crystal, symmetry, method, remark, electron Fermi-surface complexity factor calculated with the HSE06 hybrid functional, HSE06 conduction-band effective mass in the light-mass direction [m_e], largest principal electron effective mass (HSE06) [m_e], min[E_CB2(k) − E_CB1(k)] for k near the CBM (HSE06) [eV], assured electron complexity factor (HSE06), assured HSE06 electron DOS effective mass [m_e]
Be5Ga2N2S5, R3m, hybrid DFT (HSE06), -, 1.2, 0.28, 2.31, 1.55, 1.2, 0.45
GaGeSe, P3m1, hybrid DFT (HSE06), -, 0.9, 0.12, 0.13, 1.05, 0.9, 0.12
ZnGa3ON3, P3m1, hybrid DFT (HSE06), -, 1, 0.20, 0.23, 2.31, 1, 0.22
ScTeI, Pmmn, hybrid DFT (HSE06), -, 3, 0.69, 1.75, 0.00, 1.3, 0.79
cubic spinel AgIn5S8, F-43m, hybrid DFT (HSE06), -, 0.9, 0.14, 0.14, 1.26, 0.9, 0.14
TmGaF6, Fm-3m, hybrid DFT (HSE06), without spin-orbit coupling, 1, 0.57, 0.57, 2.54, 1, 0.57
orthorhombic GeS, Pnma, hybrid DFT (HSE06), -, 2, 0.17, 0.34, 0.00, 2, 0.35
MnAlSi, P4/nmm, hybrid DFT (HSE06), -, 7.1, 1.30, 1.65, 0.64, 5.7, 4.45